First-principles data

crystal & symmetry & functional & result \\
\hline
MgTe2F10 & Ibam, no. 72 & r2SCAN + spin-orbit coupling & valence-band spin-splitting energy 0.00 meV; linear-in-k valence-band spin-splitting parameter 0.00 eV Å; conduction-band spin splitting Δ_c 0.00 meV; spin-splitting strength α in the conduction band 0.00 eV Å \\
Bi2O2(SO4) & C2/c, no. 15 & r2SCAN + spin-orbit coupling & valence-band spin-splitting energy 0.00 meV; linear-in-k valence-band spin-splitting parameter 0.00 eV Å; conduction-band spin splitting Δ_c 0.00 meV; spin-splitting strength α in the conduction band 0.00 eV Å \\
RbTlSe & P2_1/m, no. 11 & r2SCAN + spin-orbit coupling & valence-band spin-splitting energy 0.00 meV; linear-in-k valence-band spin-splitting parameter 0.00 eV Å; conduction-band spin splitting Δ_c 0.00 meV; spin-splitting strength α in the conduction band 0.00 eV Å \\
KC4O2F2 & P2/c, no. 13 & r2SCAN + spin-orbit coupling & valence-band spin-splitting energy 0.00 meV; linear-in-k valence-band spin-splitting parameter 0.00 eV Å; conduction-band spin splitting Δ_c 0.00 meV; spin-splitting strength α in the conduction band 0.00 eV Å \\
Fr3LaNb2O8 & P-3m1, no. 164 & r2SCAN + spin-orbit coupling & valence-band spin-splitting energy 0.00 meV; linear-in-k valence-band spin-splitting parameter 0.00 eV Å; conduction-band spin splitting Δ_c 0.00 meV; spin-splitting strength α in the conduction band 0.00 eV Å \\
LiTlZnTe2 & C2/m, no. 12 & r2SCAN + spin-orbit coupling & valence-band spin-splitting energy 0.00 meV; linear-in-k valence-band spin-splitting parameter 0.00 eV Å; conduction-band spin splitting Δ_c 0.00 meV; spin-splitting strength α in the conduction band 0.00 eV Å \\
SbPS4 & P-1 & r2SCAN + spin-orbit coupling & valence-band spin-splitting energy 0.00 meV; linear-in-k valence-band spin-splitting parameter 0.00 eV Å; conduction-band spin splitting Δ_c 0.00 meV; spin-splitting strength α in the conduction band 0.00 eV Å \\
wurtzite boron arsenide & - & r2SCAN + spin-orbit coupling & valence-band spin-splitting energy 0.00 meV; conduction-band spin splitting Δ_c 0.00 meV; spin-splitting strength α in the conduction band 0.09 eV Å \\
CsPCl6 & R-3m, no. 166 & r2SCAN + spin-orbit coupling & valence-band spin-splitting energy 0.00 meV; linear-in-k valence-band spin-splitting parameter 0.00 eV Å; conduction-band spin splitting Δ_c 0.00 meV; spin-splitting strength α in the conduction band 0.00 eV Å \\
WMoSeS3 & P-6m2 & r2SCAN + spin-orbit coupling & valence-band spin-splitting energy 0.00 meV; conduction-band spin splitting Δ_c 3 meV \\
La2BiInO7 & Imma, no. 74 & r2SCAN + spin-orbit coupling & valence-band spin-splitting energy 0.00 meV; linear-in-k valence-band spin-splitting parameter 0.00 eV Å; conduction-band spin splitting Δ_c 0.00 meV; spin-splitting strength α in the conduction band 0.00 eV Å \\
Na6(SO4)2IF & Fm-3m & r2SCAN + spin-orbit coupling & valence-band spin-splitting energy 0.00 meV; linear-in-k valence-band spin-splitting parameter 0.00 eV Å; conduction-band spin splitting Δ_c 0.00 meV; spin-splitting strength α in the conduction band 0.00 eV Å \\
BaB2S3O13 & Pnma & r2SCAN + spin-orbit coupling & valence-band spin-splitting energy 0.00 meV; linear-in-k valence-band spin-splitting parameter 0.00 eV Å; conduction-band spin splitting Δ_c 0.00 meV; spin-splitting strength α in the conduction band 0.00 eV Å \\
La4Ga6O15 & Ima2 & r2SCAN + spin-orbit coupling & valence-band spin-splitting energy 0.00 meV; conduction-band spin splitting Δ_c 0.00 meV \\
K2AtF & P4/nmm, no. 129 & r2SCAN + spin-orbit coupling & valence-band spin-splitting energy 0.00 meV; linear-in-k valence-band spin-splitting parameter 0.00 eV Å; conduction-band spin splitting Δ_c 0.00 meV; spin-splitting strength α in the conduction band 0.00 eV Å \\
Bi2Se3 & C2/m & r2SCAN + spin-orbit coupling & valence-band spin-splitting energy 0.00 meV; linear-in-k valence-band spin-splitting parameter 0.00 eV Å; conduction-band spin splitting Δ_c 0.00 meV; spin-splitting strength α in the conduction band 0.00 eV Å \\
Ba2SrSn2O7 & I4/mmm, no. 139 & r2SCAN + spin-orbit coupling & valence-band spin-splitting energy 0.00 meV; linear-in-k valence-band spin-splitting parameter 0.00 eV Å; conduction-band spin splitting Δ_c 0.00 meV; spin-splitting strength α in the conduction band 0.00 eV Å \\
La2SnS5 & Pbam, no. 55 & r2SCAN + spin-orbit coupling & valence-band spin-splitting energy 0.00 meV; linear-in-k valence-band spin-splitting parameter 0.00 eV Å; conduction-band spin splitting Δ_c 0.00 meV; spin-splitting strength α in the conduction band 0.00 eV Å \\
C6H11Cl5OZr & P-1 & r2SCAN + spin-orbit coupling & valence-band spin-splitting energy 0.00 meV; linear-in-k valence-band spin-splitting parameter 0.00 eV Å; conduction-band spin splitting Δ_c 0.00 meV; spin-splitting strength α in the conduction band 0.00 eV Å \\
K2LiRh3F12 & R-3m, no. 166 & r2SCAN + spin-orbit coupling & valence-band spin-splitting energy 0.00 meV; linear-in-k valence-band spin-splitting parameter 0.00 eV Å; conduction-band spin splitting Δ_c 0.00 meV; spin-splitting strength α in the conduction band 0.00 eV Å \\
CaY2Si2S8 & Cc, no. 9 & r2SCAN + spin-orbit coupling & valence-band spin-splitting energy 20 meV; conduction-band spin splitting Δ_c 1 meV \\
BaUHfS6 & P-31c, no. 163 & r2SCAN + spin-orbit coupling & valence-band spin-splitting energy 0.00 meV; linear-in-k valence-band spin-splitting parameter 0.00 eV Å; conduction-band spin splitting Δ_c 0.00 meV; spin-splitting strength α in the conduction band 0.00 eV Å \\
CsRbGeBr4 & I4mm & r2SCAN + spin-orbit coupling & valence-band spin-splitting energy 0.00 meV; linear-in-k valence-band spin-splitting parameter 0.13 eV Å; conduction-band spin splitting Δ_c 0.00 meV; spin-splitting strength α in the conduction band 0.13 eV Å \\
C26H18Cl6N2O2 & P-1, no. 2 & r2SCAN + spin-orbit coupling & valence-band spin-splitting energy 0.00 meV; linear-in-k valence-band spin-splitting parameter 0.00 eV Å; conduction-band spin splitting Δ_c 0.00 meV; spin-splitting strength α in the conduction band 0.00 eV Å \\
C12H8N2O4Se & C2/c & r2SCAN + spin-orbit coupling & valence-band spin-splitting energy 0.00 meV; linear-in-k valence-band spin-splitting parameter 0.00 eV Å; conduction-band spin splitting Δ_c 0.00 meV; spin-splitting strength α in the conduction band 0.00 eV Å \\
La2TeS2 & P-3m1, no. 164 & r2SCAN + spin-orbit coupling & valence-band spin-splitting energy 0.00 meV; linear-in-k valence-band spin-splitting parameter 0.00 eV Å; conduction-band spin splitting Δ_c 0.00 meV; spin-splitting strength α in the conduction band 0.00 eV Å \\
Hg3S2 & Fdd2 & r2SCAN + spin-orbit coupling & valence-band spin-splitting energy 2 meV; conduction-band spin splitting Δ_c 14 meV \\
aluminum thiophosphate (AlPS4) & P2_1/c, no. 14 & r2SCAN + spin-orbit coupling & valence-band spin-splitting energy 0.00 meV; linear-in-k valence-band spin-splitting parameter 0.00 eV Å; conduction-band spin splitting Δ_c 0.00 meV; spin-splitting strength α in the conduction band 0.00 eV Å \\
Tl3PbCl5 & P4_1, no. 76 & r2SCAN + spin-orbit coupling & valence-band spin-splitting energy 14 meV; conduction-band spin splitting Δ_c 36 meV; spin-splitting strength α in the conduction band 0.25 eV Å \\
C7H13NO4 & Pc & r2SCAN + spin-orbit coupling & valence-band spin-splitting energy 1 meV; conduction-band spin splitting Δ_c 0.00 meV \\
RbBe4P3 & P4/mmm, no. 123 & r2SCAN + spin-orbit coupling & valence-band spin-splitting energy 0.00 meV; linear-in-k valence-band spin-splitting parameter 0.00 eV Å; conduction-band spin splitting Δ_c 0.00 meV; spin-splitting strength α in the conduction band 0.00 eV Å \\
CsNa2AuO2 & Pnnm, no. 58 & r2SCAN + spin-orbit coupling & valence-band spin-splitting energy 0.00 meV; linear-in-k valence-band spin-splitting parameter 0.00 eV Å; conduction-band spin splitting Δ_c 0.00 meV; spin-splitting strength α in the conduction band 0.00 eV Å \\